Computed values

When NiAg5Cu6Sn4 (Pm) is calculated with hybrid DFT (HSE06), the DOS within ~0.4 eV of EF is 0.242 states/eV per atom. When Mo substituting for Cr in La2Cr2C3 (C2/m) (1 in 8) is calculated with vdW-DF-cx, the DOS within ~0.4 eV of EF is 0.684 states/eV per atom. When Ba substituting for La in La2Au3GaAl4 (C222) (1 in 6) is calculated with DFT (r2SCAN), the DOS within ~0.4 eV of EF is 0.437 states/eV per atom. We ran HISS on cubic Ti6PtAu (Pm-3, No. 200) and found that its DOS within ~0.4 eV of EF is 0.732 states/eV per atom. We ran BEEF-vdW on neutral S on the Ni site in cubic nickel sulfarsenide (P2_13, No. 198) (24-atom host supercell) and found that its DOS within ~0.4 eV of EF is 0.494 states/eV per atom. When Ca2PdAl3 (R-3m) is calculated with HSEsol, the DOS within ~0.4 eV of EF is 0.393 states/eV per atom. When orthorhombic VMo2 (Cmcm, No. 63) is calculated with hybrid DFT (HSE06), the DOS within ~0.4 eV of EF is 0.477 states/eV per atom. We ran DFT (PBEsol) on a Ge-for-Al substitution in tetragonal Ta2Co2Al (P4/mbm, No. 127) (1 out of 6) and found that its DOS within ~0.4 eV of EF is 0.600 states/eV per atom. When Ir15SbSi20 (Cm) is calculated with DFT (PBEsol), the DOS within ~0.4 eV of EF is 0.203 states/eV per atom. When Al substituting for Ga (5-fold site) in Ba2Zn4Ga3Ge (C222) (1 in 9) is calculated with DFT (r2SCAN), the DOS within ~0.4 eV of EF is 0.421 states/eV per atom. We ran DFT-LDA on 1T-niobium disulphide and found that its DOS within ~0.4 eV of EF is 0.536 states/eV per atom. We ran DFT (r2SCAN) on monoclinic Ba3Au2In7 (C2/m, No. 12) and found that its DOS within ~0.4 eV of EF is 0.437 states/eV per atom. We ran r2SCAN+SOC on monoclinic Sr3Pd8Au (C2/m, No. 12) and found that its DOS within ~0.4 eV of EF is 0.596 states/eV per atom. We ran SOGGA on neutral Al on the Au site in orthorhombic Sr2Au2Al (Fdd2, No. 43) (30-atom host supercell) and found that its DOS within ~0.4 eV of EF is 0.575 states/eV per atom. When a Rh-for-Cu substitution in cubic Pt7Cu (Fm-3m, No. 225) (1 out of 4) is calculated with r2SCAN+SOC (remark: doubtful), the DOS within ~0.4 eV of EF is 1.207 states/eV per atom. When an Ag-for-Au substitution in cubic CaLaAuZn (F-43m, No. 216) (1 out of 8) is calculated with DFT (r2SCAN), the DOS within ~0.4 eV of EF is 0.653 states/eV per atom.